Bi2GeO5 (No. 36) was studied in r2SCAN+rVV10, where its bulk modulus equals 80 GPa.